{"formula": "the aqueous equilibrium [Mn(H2O)6]²⁺ + C2H4NO2⁻ ⇌ [Mn(C2H4NO2)(H2O)4]⁺ + 2 H2O", "case": "ligand, in any protonation state: glycinate", "xc": "ωB97M-V/SMD//B3LYP-D4 with 12 explicit outer waters", "remark": "this method missed its lab check; the method's mean absolute error on like measurements is 1.8 log units", "log10 of the binding constant at 25 °C": 5.1, "standard Gibbs energy of reaction at 25 °C [kJ/mol]": -28.9}
{"formula": "reaction [Mg(H2O)6]²⁺ + C6H4O2²⁻ ⇌ [Mg(C6H4O2)(H2O)4] + 2 H2O in aqueous solution", "case": "ligand, in any protonation state: catecholate", "xc": "ωB97M-V/SMD//B3LYP-D4 with 12 explicit outer waters", "remark": "this method missed its lab check; the method's mean absolute error on like measurements is 1.8 log units", "log10 of the binding constant at 25 °C": 11.2, "standard Gibbs energy of reaction at 25 °C [kJ/mol]": -64.0}
{"formula": "[Rh(H2O)6]3+ + Cl- = [RhCl(H2O)5]2+ + H2O (aqueous)", "xc": "DLPNO-CCSD(T)/CBS//B3LYP-D4 plus ωB97M-V/SMD solvation with no outer waters", "remark": "the same calculation in ωB97M-V/SMD missed its lab check; the method's mean absolute error on like measurements is 9.5 log units", "log10 of the binding constant at 25 °C": 19.6}
{"formula": "formation of [Zn(H3SiO4)(H2O)5]⁺ from [Zn(H2O)6]²⁺ and H3SiO4⁻ with release of H2O in aqueous solution", "case": "ligand, in any protonation state: silicate", "xc": "PBE0-D3(BJ)/SMD//B3LYP-D4 with 12 explicit outer waters", "remark": "the same calculation in ωB97M-V/SMD missed its lab check; the method's mean absolute error on like measurements is 2.2 log units", "log10 of the binding constant at 25 °C": 3.2}
{"formula": "reaction [Pb(H2O)6]²⁺ + C6H4O2²⁻ ⇌ [Pb(C6H4O2)(H2O)2] + 4 H2O in aqueous solution", "case": "ligand, in any protonation state: catecholate", "xc": "DLPNO-CCSD(T)/CBS//B3LYP-D4 plus ωB97M-V/SMD solvation with no outer waters", "remark": "the same calculation in ωB97M-V/SMD missed its lab check; the method's mean absolute error on like measurements is 9.5 log units", "log10 of the binding constant at 25 °C": 33.0}
{"formula": "the aqueous equilibrium [Ce(H2O)8]³⁺ + C2H3O2⁻ ⇌ [Ce(C2H3O2)(H2O)7]²⁺ + H2O", "case": "ligand, in any protonation state: acetate", "xc": "ωB97M-V/SMD//B3LYP-D4 with no outer waters", "remark": "this method missed its lab check; the method's mean absolute error on like measurements is 8.1 log units", "log10 of the binding constant at 25 °C": 7.8, "standard Gibbs energy of reaction at 25 °C [kJ/mol]": -44.5}
{"formula": "reaction of [Fe(H2O)6]³⁺ with H3SiO4⁻ in water to give [Fe(H3SiO4)(H2O)5]²⁺ and H2O", "case": "ligand, in any protonation state: silicate", "xc": "LC-ωPBE-D3(BJ)/SMD//B3LYP-D4 with no outer waters", "remark": "the same calculation in ωB97M-V/SMD missed its lab check; the method's mean absolute error on like measurements is 8.8 log units", "log10 of the binding constant at 25 °C": 23.9}
{"formula": "the aqueous equilibrium [Ni(H2O)6]²⁺ + C5H7NO4²⁻ ⇌ [Ni(C5H7NO4)(H2O)3] + 3 H2O", "case": "ligand, in any protonation state: L-glutamate", "xc": "ωB97M-V/C-PCM//B3LYP-D4 with no outer waters", "remark": "the same calculation in ωB97M-V/SMD missed its lab check", "log10 of the binding constant at 25 °C": 29.5}
{"formula": "the aqueous equilibrium [Cd(H2O)7]²⁺ + C4H4O6²⁻ ⇌ [Cd(C4H4O6)(H2O)5] + 2 H2O", "case": "ligand, in any protonation state: L-tartrate", "xc": "LC-ωPBE-D3(BJ)/SMD//B3LYP-D4 with no outer waters", "remark": "the same calculation in ωB97M-V/SMD missed its lab check; the method's mean absolute error on like measurements is 8.8 log units", "log10 of the binding constant at 25 °C": 7.1}
{"formula": "aqueous equilibrium [Sc(H2O)7]³⁺ + NH3 ⇌ [Sc(NH3)(H2O)7]³⁺", "xc": "LC-ωPBE-D3(BJ)/SMD//B3LYP-D4 with no outer waters", "remark": "the same calculation in ωB97M-V/SMD missed its lab check; the method's mean absolute error on like measurements is 8.8 log units", "log10 of the binding constant at 25 °C": 1.5}
{"formula": "aqueous complex formation ([Ni(H2O)6]^2+ + C9H6NO^- = [Ni(C9H6NO)(H2O)4]^+ + 2 H2O)", "case": "ligand, in any protonation state: 8-hydroxyquinolinate", "xc": "ωB97M-V/SMD//B3LYP-D4 with no outer waters", "remark": "this method missed its lab check; the method's mean absolute error on like measurements is 8.1 log units", "log10 of the binding constant at 25 °C": 18.4, "standard Gibbs energy of reaction at 25 °C [kJ/mol]": -104.9}
{"formula": "complexation reaction [Fe(C6H4O2)(H2O)4]⁺ + C6H4O2²⁻ → [Fe(C6H4O2)2(H2O)2]⁻ + 2 H2O in water", "case": "ligand, in any protonation state: catecholate", "xc": "ωB97M-V/SMD//B3LYP-D4 with no outer waters", "remark": "this method missed its lab check; the method's mean absolute error on like measurements is 8.1 log units; a ligand is largely a radical, so the oxidation state is only formal", "log10 of the binding constant at 25 °C": 27.6, "standard Gibbs energy of reaction at 25 °C [kJ/mol]": -157.3}
{"formula": "complex formation equilibrium NH3 + [Co(NH3)5(H2O)]²⁺ ⇌ [Co(NH3)6]²⁺ + H2O in aqueous medium", "xc": "ωB97M-V/C-PCM//B3LYP-D4 with no outer waters", "remark": "the same calculation in ωB97M-V/SMD missed its lab check", "log10 of the binding constant at 25 °C": 1.0}
{"formula": "the aqueous equilibrium [Zn(H2PO4)(H2O)5]⁺ + H2PO4⁻ ⇌ [Zn(H2PO4)2(H2O)3] + 2 H2O", "case": "ligand, in any protonation state: phosphate", "xc": "LC-ωPBE-D3(BJ)/SMD//B3LYP-D4 with no outer waters", "remark": "the same calculation in ωB97M-V/SMD missed its lab check; the method's mean absolute error on like measurements is 8.8 log units", "log10 of the binding constant at 25 °C": 7.1}
{"formula": "[Ga(H2O)6]^3+ + C2H3N3 <=> [Ga(C2H3N3)(H2O)5]^3+ + H2O (aqueous)", "case": "ligand, in any protonation state: 1,2,4-triazole", "xc": "ωB97M-V/SMD//B3LYP-D4 with 12 explicit outer waters plus a DLPNO-CCSD(T) correction found without them", "remark": "the same calculation in ωB97M-V/SMD missed its lab check; the method's mean absolute error on like measurements is 2.3 log units", "log10 of the binding constant at 25 °C": 4.2}
{"formula": "the aqueous equilibrium [Ru(H2O)6]³⁺ + SO4²⁻ ⇌ [Ru(SO4)(H2O)5]⁺ + H2O", "case": "ligand, in any protonation state: sulfate", "xc": "PBE0-D3(BJ)/SMD//B3LYP-D4 with no outer waters", "remark": "the same calculation in ωB97M-V/SMD missed its lab check; the method's mean absolute error on like measurements is 8.8 log units", "log10 of the binding constant at 25 °C": 22.0}
{"formula": "reaction [Zn(H2O)6]²⁺ + C3H5NO2S²⁻ ⇌ [Zn(C3H5NO2S)(H2O)2] + 4 H2O in aqueous solution", "case": "ligand, in any protonation state: L-cysteinate", "xc": "ωB97M-V/SMD//B3LYP-D4 with 12 explicit outer waters plus a DLPNO-CCSD(T) correction found without them", "remark": "the same calculation in ωB97M-V/SMD missed its lab check; the method's mean absolute error on like measurements is 2.3 log units", "log10 of the binding constant at 25 °C": 15.8}
{"formula": "the aqueous equilibrium [Cd(H2O)7]²⁺ + HPO4²⁻ ⇌ [Cd(HPO4)(H2O)5] + 2 H2O", "case": "ligand, in any protonation state: phosphate", "xc": "LC-ωPBE-D3(BJ)/SMD//B3LYP-D4 with no outer waters", "remark": "the same calculation in ωB97M-V/SMD missed its lab check; the method's mean absolute error on like measurements is 8.8 log units", "log10 of the binding constant at 25 °C": 11.6}
{"formula": "the aqueous equilibrium [Ni(H2O)6]²⁺ + C2H3N3 ⇌ [Ni(C2H3N3)(H2O)5]²⁺ + H2O", "case": "ligand, in any protonation state: 1,2,4-triazole", "xc": "ωB97M-V/SMD//B3LYP-D4 with 12 explicit outer waters", "remark": "this method missed its lab check; the method's mean absolute error on like measurements is 1.8 log units", "log10 of the binding constant at 25 °C": 4.0, "standard Gibbs energy of reaction at 25 °C [kJ/mol]": -22.8}
{"formula": "the aqueous equilibrium [Bi(H2O)8]³⁺ + C2O4²⁻ ⇌ [Bi(C2O4)(H2O)6]⁺ + 2 H2O", "case": "ligand, in any protonation state: oxalate", "xc": "r2SCAN-D4/SMD//B3LYP-D4 with no outer waters", "remark": "the same calculation in ωB97M-V/SMD missed its lab check; the method's mean absolute error on like measurements is 8.8 log units", "log10 of the binding constant at 25 °C": 19.9}
{"formula": "reaction of [Ru(H2O)6]³⁺ with C6H4N3⁻ in water to give [Ru(C6H5N3)(OH)(H2O)4]²⁺ and H2O", "case": "ligand, in any protonation state: benzotriazole", "xc": "ωB97M-V/C-PCM//B3LYP-D4 with no outer waters", "remark": "the same calculation in ωB97M-V/SMD missed its lab check", "log10 of the binding constant at 25 °C": 35.4}
{"formula": "aqueous equilibrium [AgCl2]⁻ + Cl⁻ ⇌ [AgCl3]²⁻", "xc": "r2SCAN-D4/SMD//B3LYP-D4 with no outer waters", "remark": "the same calculation in ωB97M-V/SMD missed its lab check; the method's mean absolute error on like measurements is 8.8 log units", "log10 of the binding constant at 25 °C": -0.2}
{"formula": "the aqueous equilibrium [Ni(H2O)6]²⁺ + C2H4NO2⁻ ⇌ [Ni(C2H4NO2)(H2O)4]⁺ + 2 H2O", "case": "ligand, in any protonation state: glycinate", "xc": "r2SCAN-D4/SMD//B3LYP-D4 with 12 explicit outer waters", "remark": "the same calculation in ωB97M-V/SMD missed its lab check; the method's mean absolute error on like measurements is 1.9 log units", "log10 of the binding constant at 25 °C": 9.2}
{"formula": "[Ru(NH2OH)(H2O)5]^3+ + NH2OH <=> [Ru(NH2OH)2(H2O)4]^3+ + H2O (aqueous)", "case": "ligand, in any protonation state: hydroxylamine", "xc": "PBE0-D3(BJ)/SMD//B3LYP-D4 with no outer waters", "remark": "the same calculation in ωB97M-V/SMD missed its lab check; the method's mean absolute error on like measurements is 8.8 log units", "log10 of the binding constant at 25 °C": 9.9}